DFT results

[PET-MAD-S 1.6 (machine-learned potential)] Cu1 Ga2 Sb1 Se2 (I-4m2): ΔHf = -0.41 eV per atom
[WC] Fe1 Ge1 Re1 Rh1 (F-43m): ΔHf = 0.24 eV per atom
[r2SCAN+rVV10] VNb2WSe8 (Pmm2): ΔHf = -0.86 eV per atom
[r2SCAN] Ba5Mg (Cmmm): ΔHf = 0.04 eV per atom
[r2SCAN+rVV10] Mo3S4Se2 (Cm) (remark: doubtful: it includes the strain energy of another functional's geometry): ΔHf = -0.94 eV per atom
[r2SCAN] Hg1 S2 Ti1 (R-3m): ΔHf = -1.14 eV per atom
[LDA] Ca2 Mo2 N1 O5 (P4/mmm) (remark: doubtful: it includes the strain energy of another functional's geometry): ΔHf = -2.54 eV per atom
[vdW-DF2] S4 Ta1 V1 (C2/m) (remark: doubtful: it includes the strain energy of another functional's geometry): ΔHf = -1.05 eV per atom
[r2SCAN] InGa5AsSb5 (P3m1): ΔHf = -0.26 eV per atom
[PBEsol] Ag1 Co2 Cu1 Ni12 (Cmmm): ΔHf = 0.09 eV per atom
[PBEsol] Fe3 La1 O4 (Pm-3n) (remark: doubtful): ΔHf = -1.60 eV per atom
[r2SCAN] Fe1 In3 Zr2 (P63/mmc) (remark: not the ground state; doubtful): ΔHf = -0.17 eV per atom
[GAM] Sc4NO3 (Pm-3m): ΔHf = -2.15 eV per atom
[MACE-MPA-0 (machine-learned potential)] C4 O7 S1 (R3): ΔHf = -0.62 eV per atom
[r2SCAN] CeCoNiAs2 (P4/nmm): ΔHf = -0.85 eV per atom
[PBEsol] F1 Pb1 Sb1 Zn1 (P4/nmm): ΔHf = -0.83 eV per atom
[SOGGA] InGeSb (R3m): ΔHf = 0.07 eV per atom
[optB88-vdW] C4 Cr1 Mo2 W1 (Imm2), Imm2 order with 67% unlike pairs (remark: doubtful: it includes the strain energy of another functional's geometry): ΔHf = -0.18 eV per atom
[mBEEF] C1 Ru6 Ti2 (Fm-3m): ΔHf = -0.32 eV per atom
[HSE06] Au1 Li2 S2 Se2 Ta1 (Fmm2): ΔHf = -0.90 eV per atom
[PET-OMat-S (machine-learned potential)] Ba1 Co1 P2 Rh4 (Immm): ΔHf = -0.57 eV per atom
[r2SCAN-L] Al2 B1 N2 Sb1 (P3m1): ΔHf = -0.52 eV per atom
[HSE06] C3 Nb1 W1 Zr1 (P3m1) (remark: doubtful: it includes the strain energy of another functional's geometry): ΔHf = -0.52 eV per atom
[PET-OMat-S (machine-learned potential)] Cd2 Pb1 Sn2 Te5 (I4mm): ΔHf = -0.31 eV per atom